First-principles data

[rev-vdW-DF2] amorphous SiO2 with 4.1 OH per nm², band of the Si-O stretch of O bonded to Hf and Si (mixed with the symmetric Hf-O stretch of O bonded to Hf and Si; the higher in wavenumber of 2 such; one mode per cell) at the reacting site after the step O-H* + O-HfBr3* → (O)2HfBr2* + HBr (earlier: HfBr4 binds at O-H and loses Br as HBr), 1.5 nm² cell (remark: one small patch, and a learned potential made the glass; the product may have lower forms): avg. bond length (stretching bonds) = 1.630 Å